tetragonal BaNiPdP4 (space group I-4m2) by PET-OMat-S (machine-learned potential) => energy of mixing from BaPd2P4 and BaNi2P4 in the I4/mmm structure 10.58 meV/atom